First-principles data

Calculations on S grain-boundary diffusion in the Σ = 11 (113)[1-10] symmetric tilt GB of FCC Ir with PBEsol (remark: the same calculation in r2SCAN missed its lab check) yield a S_Ir–V_Ir pair migration barrier along [1-10] of 2.00 eV, a S_Ir–V_Ir pair migration barrier along [33-2] of 2.59 eV, a barrier to sulfur migration by an interstitial or interstitialcy mechanism along [1-10] of 1.93 eV and a barrier to sulfur migration by an interstitial or interstitialcy mechanism along [33-2] of 2.28 eV.